| crystal | system | theory | remark | result |
|---|---|---|---|---|
| amorphous In-Ga oxide (In:Ga = 1:5) | O atom (bonded to 2 In and 1 Ga; 1.52 Å from the defect) at interstitial H (charge +1; as a hydroxyl; nearest metals Ga at 2.3 Å, Ga at 2.5 Å, In at 2.8 Å, Ga at 2.8 Å and In at 3.3 Å) | LAK on r2SCAN geometries | such values missed their lab check; a learned potential made the glass; includes a lasting rearrangement of the glass | oxygen-17 quadrupolar coupling C_Q -3.05 MHz |
| amorphous oxide with a metal composition of In:Ga:Zn = 2:3:1 | O atom (bonded to 2 In and 1 Ga; 2.73 Å from the defect) at an O vacancy with one H 5.5 Å away (charge +1; as H on metal; the missing O was bonded to 1 In and 2 Ga; the metals nearest to the vacant site are Ga at 1.8 Å, Ga at 2.1 Å, In at 2.3 Å, Ga at 2.8 Å and Ga at 3.3 Å) | HSE06 on r2SCAN geometries | such values missed their lab check; a learned potential made the glass | oxygen-17 quadrupolar coupling C_Q 4.64 MHz |
| a-In-Ga-O (cation ratio In:Ga = 1:1) | O atom (bonded to 4 In; to 5 In without the defect; 3.66 Å from the defect) at an O vacancy holding one H (charge +1; as H on metal; the missing O was bonded to 3 In and 1 Ga; nearest metals In at 2.5 Å, In at 2.5 Å, In at 2.7 Å, Ga at 2.7 Å and In at 3.0 Å) | LAK on r2SCAN geometries | such values missed their lab check; a learned potential made the glass; includes a lasting rearrangement of the glass | oxygen-17 quadrupolar coupling C_Q -1.59 MHz |
| a-Ga-Zn-O (cation ratio Ga:Zn = 5:1) | O atom (bonded to 3 Ga at 1.84 to 1.93 Å) (the higher in coupling of 2 such), sample 3, generated by quenching, no defect introduced | r2SCAN meta-GGA | such values missed their lab check; a learned potential made the glass | oxygen-17 quadrupolar coupling C_Q 6.00 MHz; quadrupolar asymmetry parameter ηQ 0.17 |
| a-Ga-Zn-O (cation ratio Ga:Zn = 2:1) | O atom (bonded to 2 Ga and 1 Zn; 2.35 Å from the defect) at an O vacancy holding two H (charge +2; as one H on metal and a hydroxyl; the missing O was bonded to 2 Ga and 1 Zn; nearest metals Zn at 1.7 Å, Ga at 1.8 Å, Ga at 3.1 Å, Ga at 3.3 Å and Ga at 3.3 Å) | r2SCAN meta-GGA | such values missed their lab check; a learned potential made the glass; includes a lasting rearrangement of the glass | oxygen-17 quadrupolar coupling C_Q -3.97 MHz; quadrupolar asymmetry parameter ηQ 0.56 |
| amorphous In-Ga-Zn oxide (In:Ga:Zn = 1:4:1) | O atom (bonded to 3 Ga; 2.85 Å from the defect) at an O vacancy (charge +2; the missing O was bonded to 3 Ga; nearest metals Ga at 2.4 Å, Ga at 2.8 Å, Ga at 2.9 Å, Ga at 3.2 Å and Ga at 3.3 Å) | LAK on r2SCAN geometries | such values missed their lab check; a learned potential made the glass; includes a lasting rearrangement of the glass | oxygen-17 quadrupolar coupling C_Q 4.47 MHz |
| amorphous In-Zn oxide (In:Zn = 5:1) | O atom (bonded to 3 In and 1 Zn; 2.78 Å from the defect) at an O vacancy holding one H (charge +1; as H on metal; the missing O was bonded to 3 In; nearest metals In at 2.0 Å, In at 2.3 Å, In at 2.3 Å, Zn at 3.0 Å and In at 3.4 Å) | LAK on r2SCAN geometries | such values missed their lab check; a learned potential made the glass | oxygen-17 quadrupolar coupling C_Q 2.90 MHz |
| amorphous In-Ga-Zn oxide (In:Ga:Zn = 1:2:1) | O atom (bonded to 1 In, 1 Ga and 1 Zn; 2.66 Å from the defect) at interstitial H (charge -1; as H on metal; nearest metals In at 1.7 Å, Ga at 2.5 Å, Ga at 3.1 Å, Ga at 3.1 Å and In at 3.2 Å) | LAK on r2SCAN geometries | such values missed their lab check; a learned potential made the glass; usually not the lowest form at this charge | oxygen-17 quadrupolar coupling C_Q 3.96 MHz |
| amorphous Ga-Zn oxide (Ga:Zn = 1:5) | O atom (bonded to 4 Zn; 3.98 Å from the defect) at interstitial H (charge -1; as a hydroxyl; nearest metals Zn at 2.3 Å, Zn at 2.3 Å, Zn at 2.4 Å, Zn at 2.6 Å and Zn at 2.9 Å) | HSE06 on r2SCAN geometries | such values missed their lab check; a learned potential made the glass; it may ionize in a larger cell; metals trap two of the electrons, and in HSE06 such forms are almost never as stable as charge +1; includes a lasting rearrangement of the glass | oxygen-17 quadrupolar coupling C_Q -2.18 MHz |
| a-In-Zn-O (cation ratio In:Zn = 2:1) | O atom (bonded to 3 In and 1 Zn; 3.97 Å from the defect) at interstitial H (charge -1; as a hydroxyl; nearest metals In at 2.4 Å, In at 2.5 Å, Zn at 2.6 Å, In at 2.7 Å and In at 2.8 Å) | HSE06 on r2SCAN geometries | such values missed their lab check; a learned potential made the glass; it may ionize in a larger cell; metals trap two of the electrons, and in HSE06 such forms are almost never as stable as charge +1; includes a lasting rearrangement of the glass; the sign means little, as η is near 1 | oxygen-17 quadrupolar coupling C_Q -2.77 MHz |
| a-In-Zn-O (cation ratio In:Zn = 1:2) | O atom (bonded to 1 In and 3 Zn; 3.42 Å from the defect) at an O vacancy holding one H (charge +1; as H on metal; the missing O was bonded to 3 Zn; nearest metals Zn at 1.7 Å, Zn at 1.8 Å, Zn at 2.7 Å, Zn at 2.9 Å and Zn at 3.2 Å) | LAK on r2SCAN geometries | such values missed their lab check; a learned potential made the glass | oxygen-17 quadrupolar coupling C_Q -1.51 MHz |
| a-In-Ga-O (cation ratio In:Ga = 2:1) | O atom (neighbours In at 2.09 Å (which has 5 O), In at 2.10 Å (5 O), In at 2.23 Å (6 O); 2.7 Å from the defect) at an O vacancy holding one H (charge +1; as H on metal; the missing O was bonded to 2 In and 1 Ga; nearest metals Ga at 2.0 Å, In at 2.1 Å, In at 2.2 Å, In at 3.4 Å and In at 3.6 Å) | HSE06 on r2SCAN geometries | such values missed their lab check; a learned potential made the glass; includes a lasting rearrangement of the glass | oxygen-17 quadrupolar coupling C_Q 5.57 MHz; quadrupolar asymmetry parameter ηQ 0.75 |